First-principles data

[r2SCAN] La2HfRh4Ge3 (P-4m2), neutral Rh vacancy (site 1 of 3), 30-atom cell: average outward displacement of the defect's nearest neighbors = -0.093 Å, displacement d_max of the most displaced host atom = 0.119 Å